crystal; symmetry; system; theory; result
ordered ZrS1.5Te0.5; C2; -; DFT (PBE); calculated band gap 1.27 eV
ordered Mo0.5W0.5SiC2; P3m1; 2 + 2 superlattice; DFT (LDA); "crystallographic density Dx 7.068 g/cm³; ⟨dNN⟩ 1.914 Å; cell parameter a 3.069 Å; c-axis length 22.11 Å; average nearest-neighbor distance around Mo (CN = 4) 2.022 Å; average nearest-neighbor distance around W (CN = 4) 2.027 Å"
ordered CdPbS0.5Se0.5Te; P1; 2 + 2 superlattice; MACE-MPA-0 (machine-learned potential); atomic volume 30.4 Å³/atom
PtSe2; -; free-standing 2D crystal, two layers, parallel, Se over a deeper Se; PW91; E_vac − E_VBM 4.85 eV